Calculated properties

| Crystal | Case | Theory | Remark | ⁷¹Ga C_Q [MHz] |
|---|---|---|---|---|
| amorphous In-Ga-Zn oxide (In:Ga:Zn = 2:3:1) | Ga atom (bonded to 5 O at 1.85 to 1.99 Å), defect-free, quenched sample 4 | r²SCAN with semicore states | such values missed their lab check; a learned potential made the glass; the sign means little, as η is near 1 | -8.1 |